First-principles data

Formula & Symmetry & Case & Theory & Result & experiment \\
\hline
alpha-sodium iridate & - & -3% biaxial strain parallel to (001) & SevenNet-0 (machine-learned potential) & volume per atom 11.4 Å³ per atom & - \\
Au3CsSe2 & No. 164 & lattice parameters set to CsAu3S2 values & GGA-PBEsol & θD^el 104.4 K & - \\
ordered AgTa0.5Nb0.5O3 & No. 146 & - & GGA-PBE & volume per atom 14.0 Å³ per atom & - \\
ordered WS1.5Te0.5 & No. 44 & +0.5% axial strain in the [100] direction & PBE+D3(BJ) & electron band mass 0.43 mₑ & - \\
Ba2RuSnO6 & P4/mmm & - & GGA-PBE & E_f -1.97 eV atom⁻¹ & - \\
GeSi3C6 & R3m & at 2 GPa & rev-vdW-DF2 & volume change -1.568 % & - \\
Ba2LaAg5Se6 & C2/m & - & GGA-PBEsol & mean first-shell distance ⟨R⟩ for the Se site 2.802 Å & - \\
ordered Hf0.5Zr0.5S0.5Se1.5 & No. 156 & +1.5% biaxial strain parallel to (0001) & optB88-vdW & energy relative to the unstrained structure 4.918 meV/atom; mean in-plane stress σ∥ (positive = tensile) 2.071 GPa & - \\
ordered W0.75Mo0.25 & No. 10 & -1.5% axial strain in the [100] direction & GGA-PBEsol & unit-cell parameter a 2.696 Å; b-axis lattice constant 4.468 Å; unit-cell parameter c 5.240 Å; density ρ 17.29 g/cm³; average nearest-neighbor distance 2.696 Å; minimum first-shell distance around W 2.696 Å & - \\
Br2Cl4K2Os & No. 44 & at a pressure of 1 GPa & GGA-PBE & DOS within ~0.2 eV of EF 0.564 states/eV per atom; spin polarization ratio near the Fermi energy -99.58 %; maximum spin magnetic moment on a single atom 1.403 μB & - \\
hexagonal cadmium telluride & - & wurtzite starting geometry & MACE-MPA-0 (machine-learned potential) & E_f -0.49 eV atom⁻¹ & CdTe (F-43m): formation enthalpy -93 kJ/mol \\
CuO2Sn & No. 99 & - & rVV10 & lowest ω_opt(Γ) (< 0 if imaginary) 145.6 cm⁻¹ & - \\